Simulation summary

| crystal | symmetry | case | theory | remark | result |
|---|---|---|---|---|---|
| β-silicon nitride | - | O-Mg pair (O_{i}–Mg_{Si}), charge -1, spin 1/2, about Cs symmetry, nucleus: N with 3 Si at 1.74 Å, 2.97 Å from the atom with the most spin | DD-PBE0 on HSE06 geometries | - | ¹⁴N isotropic hyperfine coupling constant 0.62 MHz; ¹⁴N dipolar HFCC A_dip (A∥ = A_iso + 2A_dip) 0.94 MHz; C_Q(¹⁴N) -2.44 MHz; ∫(ρ↑ − ρ↓) dV over the atom's Voronoi cell 0.014 electrons |
| MgO | Fm-3m | N on O's site next to a vacancy of O, charge 0, spin 1/2, about C2v symmetry, nucleus: N with 6 Mg at 2.04 to 2.09 Å, part of the defect, 4.74 Å from the atom with the most spin | PBEsol on HSE06 geometries | - | ¹⁴N isotropic hyperfine coupling constant 7.21 MHz; ¹⁴N dipolar HFCC A_dip (A∥ = A_iso + 2A_dip) 2.89 MHz; C_Q(¹⁴N) 0.89 MHz; ∫(ρ↑ − ρ↓) dV over the atom's Voronoi cell 0.058 electrons |
| sinoite (disilicon dinitride oxide) | - | Bi incorporated on the Si sublattice, charge -2, spin 1/2, about C1 symmetry, nucleus: N with 3 Si at 1.72 to 1.74 Å, 3.18 Å from the atom with the most spin | r2SCAN on HSE06 geometries | this charge is never the stable one; in a test radical the isotropic part was over 25% off the all-electron value | ¹⁴N isotropic hyperfine coupling constant 16.1 MHz; ¹⁴N dipolar HFCC A_dip (A∥ = A_iso + 2A_dip) 2.27 MHz |
| wurtzite AlN | P63mc | Co on Al's site, charge -2, spin 1, about C1 symmetry, nucleus: N with 4 Al at 1.88 to 1.90 Å, 3.14 Å from the atom with the most spin | DD-PBE0 on HSE06 geometries | - | ¹⁴N isotropic hyperfine coupling constant 2.04 MHz; ¹⁴N dipolar HFCC A_dip (A∥ = A_iso + 2A_dip) 0.39 MHz; C_Q(¹⁴N) -0.07 MHz; ∫(ρ↑ − ρ↓) dV over the atom's Voronoi cell 0.012 electrons |
| zinc-blende boron nitride | - | Mn incorporated on the B sublattice, charge 0, spin 2, about D2d symmetry, nucleus: N with 4 B at 1.54 to 1.57 Å, 3.99 Å from the atom with the most spin, mean of 4 alike | HSE | the ground state is unsure | ¹⁴N isotropic hyperfine coupling constant 1.05 MHz; ¹⁴N dipolar HFCC A_dip (A∥ = A_iso + 2A_dip) 0.19 MHz; C_Q(¹⁴N) -0.47 MHz; asymmetry parameter η 0.09; ∫(ρ↑ − ρ↓) dV over the atom's Voronoi cell 0.008 electrons; local s-channel spin population (PAW-sphere projection) 0.001 electrons |
| cubic diamond (carbon) | - | S-N pair (S_{C}–N_{C}), charge 0, spin 1/2, about Cs symmetry, nucleus: N with 3 C at 1.44 to 1.45 Å, part of the defect, 2.13 Å from the atom with the most spin | PBEsol on HSE06 geometries | this charge is never the stable one | ¹⁴N isotropic hyperfine coupling constant 0.03 MHz; ¹⁴N dipolar HFCC A_dip (A∥ = A_iso + 2A_dip) 0.54 MHz; C_Q(¹⁴N) -7.84 MHz; ∫(ρ↑ − ρ↓) dV over the atom's Voronoi cell 0.015 electrons |
| cubic Y2O3 | Ia-3 | Ca on Y's site next to N on O's site, charge -1, spin 1/2, on the Y site with 6 O at a mean 2.28 Å, about C1 symmetry, nucleus: N with 3 Y at 2.27 to 2.34 Å and 1 Ca at 2.51 Å, part of the defect and with the most spin | r2SCAN on HSE06 geometries | in a test radical the isotropic part was over 25% off the all-electron value | ¹⁴N isotropic hyperfine coupling constant 36.3 MHz; ¹⁴N dipolar HFCC A_dip (A∥ = A_iso + 2A_dip) 36.4 MHz |
| gallium nitride | - | Li-Ge pair (Li_{Ga}–Ge_{Ga}), charge 0, spin 1/2, about Cs symmetry, nucleus: N with 3 Ga at 1.94 Å, with the most spin | r2SCAN on HSE06 geometries | in a test radical the isotropic part was over 25% off the all-electron value | ¹⁴N isotropic hyperfine coupling constant 50.0 MHz; ¹⁴N dipolar HFCC A_dip (A∥ = A_iso + 2A_dip) 33.9 MHz |
| alpha-quartz germanium dioxide | #152 | N-Al pair (N_{O}–Al_{Ge}), charge +1, spin 1/2, about C1 symmetry, nucleus: N with 1 O at 1.33 Å, 1 Ge at 1.92 Å and 1 Al at 1.94 Å, part of the defect and with the most spin | HSE | - | ¹⁴N isotropic hyperfine coupling constant 39.4 MHz; ¹⁴N dipolar HFCC A_dip (A∥ = A_iso + 2A_dip) 35.1 MHz; C_Q(¹⁴N) 4.67 MHz; asymmetry parameter η 0.81; ∫(ρ↑ − ρ↓) dV over the atom's Voronoi cell 0.665 electrons; local s-channel spin population (PAW-sphere projection) 0.022 electrons |
| 4H-silicon carbide | - | Si-N pair (Si_{C}–N_{C}), 4H polytype, charge 0, spin 1/2, on the hexagonal site of C and the quasi-cubic site of C, about Cs symmetry, nucleus: N with 4 Si at 1.88 to 1.91 Å, part of the defect, 1.91 Å from the atom with the most spin | PBEsol on HSE06 geometries | this charge is never the stable one | ¹⁴N isotropic hyperfine coupling constant 78.0 MHz; ¹⁴N dipolar HFCC A_dip (A∥ = A_iso + 2A_dip) 0.63 MHz; C_Q(¹⁴N) -0.82 MHz; ∫(ρ↑ − ρ↓) dV over the atom's Voronoi cell 0.053 electrons |
| wurtzite ZnO | P63mc | N on O's site next to interstitial Li, charge +1, spin 1/2, about Cs symmetry, nucleus: N with 4 Zn at 1.96 to 2.18 Å, part of the defect and with the most spin | r2SCAN on HSE06 geometries | in a test radical the isotropic part was over 25% off the all-electron value | ¹⁴N isotropic hyperfine coupling constant 45.5 MHz; ¹⁴N dipolar HFCC A_dip (A∥ = A_iso + 2A_dip) 30.9 MHz |
| HfSiO4 | I41/amd | Al on Si's site next to N on O's site, charge +3, spin 1/2, about C1 symmetry, nucleus: N with 1 O at 1.16 Å, part of the defect and with the most spin | PBEsol on HSE06 geometries | - | ¹⁴N isotropic hyperfine coupling constant 10.5 MHz; ¹⁴N dipolar HFCC A_dip (A∥ = A_iso + 2A_dip) 38.2 MHz; C_Q(¹⁴N) 6.41 MHz; ∫(ρ↑ − ρ↓) dV over the atom's Voronoi cell 0.667 electrons |
| monoclinic hafnium oxide | - | Sc-N pair (Sc_{Hf}–N_{O}), charge -1, spin 1/2, on the O site with 4 Hf at a mean 2.20 Å, about C1 symmetry, nucleus: N with 3 Hf at 2.13 to 2.19 Å and 1 Sc at 2.53 Å, part of the defect and with the most spin | DD-PBE0 on HSE06 geometries | this charge is never the stable one | ¹⁴N isotropic hyperfine coupling constant 15.4 MHz; ¹⁴N dipolar HFCC A_dip (A∥ = A_iso + 2A_dip) 35.6 MHz; C_Q(¹⁴N) 6.22 MHz; ∫(ρ↑ − ρ↓) dV over the atom's Voronoi cell 0.796 electrons |
| zinc-blende GaAs | F-43m | N on As's site next to O on As's site, charge 0, spin 1/2, about Cs symmetry, nucleus: N with 4 Ga at 2.03 to 2.07 Å, part of the defect, 2.07 Å from the atom with the most spin | r2SCAN on HSE06 geometries | this charge is never the stable one; in a test radical the isotropic part was over 25% off the all-electron value | ¹⁴N isotropic hyperfine coupling constant 36.3 MHz; ¹⁴N dipolar HFCC A_dip (A∥ = A_iso + 2A_dip) 3.73 MHz |